{"formula": "trigonal discandium carbide (01-11)/trigonal lithium hexafluorozirconate (10-10)", "xc": "r2SCAN+rVV10", "shortest distance across [Å]": 2.12, "interface dipole [eV]": 0.94}
{"formula": "hexagonal ZrNi₃(10-11)/tetragonal strontium orthotitanate (110)", "xc": "r2SCAN+rVV10", "shortest distance across [Å]": 2.06, "interface dipole [eV]": 0.77}